Zr₄C₂SbS (P-6m2, hexagonal)
functional: GGA-PBEsol
single-crystal elastic constant C44: 124.4 GPa
Hill-averaged Poisson ratio: 0.277
aggregate compressional wave velocity V_P: 6.290 km/s
transverse wave speed c_T in a polycrystalline solid: 3.491 km/s
θ_D^el: 457.1 K